First-principles data

| Formula | Space group | System | Functional | Remark | Result |
|---|---|---|---|---|---|
| Cu$_{4}$Zn$_{3}$ | I4/mmm, tetragonal | Ga at the Zn position (Ga$_{\mathrm{Zn}}$) (next to 6 Cu and 8 Zn), 1 in every 15 substituted | r²SCAN | - | density of states N(E) averaged over approximately E$_{F}$ ± 0.4 eV 0.245 states/eV per atom |
| AlFeNi$_{2}$C | P4/mmm, tetragonal | - | r²SCAN | - | density of states N(E) averaged over approximately E$_{F}$ ± 0.4 eV 0.459 states/eV per atom; spin polarization around the Fermi energy 13.11 %; maximum site-projected spin moment 1.986 μB |
| L12 YPd$_{3}$ | Pm$\bar{3}$m, cubic | neutral vacancy on the Y sublattice (V$_{\mathrm{Y}}$), 32-atom supercell | MS1 | - | density of states N(E) averaged over approximately E$_{F}$ ± 0.4 eV 0.807 states/eV per atom |
| B19 TiPd | Pmma | Hf substituting for Ti, 1 in 16 | SG4 | - | density of states N(E) averaged over approximately E$_{F}$ ± 0.4 eV 1.163 states/eV per atom |
| Si$_{3}$GeSn$_{2}$ | P3m1, trigonal | - | optB86b-vdW | - | density of states N(E) averaged over approximately E$_{F}$ ± 0.4 eV 0.188 states/eV per atom |
| La2CeSn3Bi6 | C2/m | - | LDA | - | density of states N(E) averaged over approximately E$_{F}$ ± 0.4 eV 0.802 states/eV per atom |
| Pd$_{3}$AuSn$_{2}$Sb$_{6}$ | R$\bar{3}$, rhombohedral | Ag at the Pd position (Ag$_{\mathrm{Pd}}$), 1 in every 6 substituted | PBEsol | - | density of states N(E) averaged over approximately E$_{F}$ ± 0.4 eV 0.448 states/eV per atom |
| Nb5Ge2Sb | Fmmm | - | TM | - | density of states N(E) averaged over approximately E$_{F}$ ± 0.4 eV 0.576 states/eV per atom |
| CrPt6Sb | P4/mmm | neutral Pt vacancy (next to 8 Pt and 4 Sb), 32-atom cell | MS-PBEl | - | density of states N(E) averaged over approximately E$_{F}$ ± 0.4 eV 0.775 states/eV per atom; spin polarization around the Fermi energy 38.56 %; M$_{tot}$ per cell 13.92 μB; maximum site-projected spin moment 3.143 μB |
| Ca$_{2}$Mg$_{3}$Ga | R$\bar{3}$m, rhombohedral | - | OFR2 | - | density of states N(E) averaged over approximately E$_{F}$ ± 0.4 eV 0.601 states/eV per atom |
| CaCu$_{2}$Sb$_{2}$O$_{4}$Se$_{2}$ | I4/mmm, tetragonal | - | rVV10 | doubtful: it relaxed to a cell whose proportions differ from the given one's by over 8% | density of states N(E) averaged over approximately E$_{F}$ ± 0.4 eV 0.436 states/eV per atom |
| Pt$_{2}$AgSe$_{4}$ | I4$_{1}$/amd, tetragonal | N at the Se position (N$_{\mathrm{Se}}$), 1 in every 16 substituted | SOGGA | - | density of states N(E) averaged over approximately E$_{F}$ ± 0.4 eV 0.397 states/eV per atom |
| Ir$_{2}$AuSi$_{2}$ | I4/mmm, tetragonal | - | LDA | - | density of states N(E) averaged over approximately E$_{F}$ ± 0.4 eV 0.205 states/eV per atom |
| Co$_{5}$Ni$_{3}$ | I$\bar{4}$m2, tetragonal | - | r²SCAN | - | density of states N(E) averaged over approximately E$_{F}$ ± 0.4 eV 0.844 states/eV per atom; spin polarization around the Fermi energy -69.45 %; maximum site-projected spin moment 1.990 μB |
| VW$_{2}$MoSi$_{8}$ | P4/mmm, tetragonal | - | PBEsol | - | density of states N(E) averaged over approximately E$_{F}$ ± 0.4 eV 0.232 states/eV per atom |
| ordered W$_{0.5}$Mo$_{0.5}$Rh | Pmm2, orthorhombic | neutral antisite Rh on the Mo sublattice (Rh$_{\mathrm{Mo}}$), 32-atom supercell | WC | - | density of states N(E) averaged over approximately E$_{F}$ ± 0.4 eV 0.732 states/eV per atom |